Computed values

1. ZrW₃B₄ in Pmm2, orthorhombic: rev-vdW-DF2 computed band-gap energy 0.00 eV
2. CsZnGaF6 in P312: LDA conduction-band effective mass 0.55 m_e
3. K₂CoF₂Br₂ in C2/m, monoclinic, (001) plane strained biaxially by +2%: optB88-vdW magnetic moment per atom 0.43 μB per atom
4. Rb₃SbTe₃ in R3m, rhombohedral, with the lattice vectors of Cs₃SbTe₃: HSE computed band-gap energy 2.00 eV
5. molybdenum diphosphide in C2/m, monoclinic: LDA D(E) averaged from about 0.2 eV below to about 0.2 eV above EF 0.222 states/eV per atom
6. Mg₂NiN₂ in Fmmm, orthorhombic: GGA-PBEsol (remark: doubtful: it relaxed to a cell whose proportions differ from the given one's by over 8%) longitudinal wave velocity of the polycrystalline aggregate 7.361 km/s, S-wave velocity of the polycrystalline material 4.196 km/s, Debye temperature derived from elastic moduli 621.5 K
7. YSc₂InN in P4/mmm, tetragonal, +1.5% uniaxial deformation along [110]: HSE computed band-gap energy 0.00 eV
8. TaMoRh₆ in P-6m2, hexagonal: SevenNet-0 (machine-learned potential) bulk modulus K 247 GPa